Simulation summary

[HISS] an O vacancy with added F near the interface of orthorhombic Hf0.5Zr0.5O2(100) on amorphous SiO2, 1.8 Å into the orthorhombic Hf0.5Zr0.5O2 from interface 2 (remark: one site in one model; shallow levels aren't counted): stable charge across the gap of orthorhombic Hf0.5Zr0.5O2 = 1 e